Calculated properties

PBEsol on HSE06 geometries predicts that an oxygen monovacancy paired with an oxygen monovacancy in hafnon (HfSiO₄) (charge -1, spin 1/2, about C1 symmetry, nucleus: Hf with 6 O at 2.13 to 2.58 Å, with the most spin) (remark: this charge is never the stable one) has a Voronoi spin population of the atom of 0.290 electrons.

PBEsol on rescaled r2SCAN geometries gives a freestanding 0.7-nm-thick (110)-oriented thin film of Nb (Im3̄m) (d = 3 ML, current parallel to [11̄1̄], T = 300 K) (remark: not checked against measurements) a Sharvin conductance per unit width of 13.7 G₀/nm, a ballistic conductance per unit cross-sectional area of 1.52 ×10¹⁵ S/m², a ballistic conductance per unit area relative to bulk of 0.793 and a bulk-normalized conductivity (CRTA, same τ as bulk) of 0.742.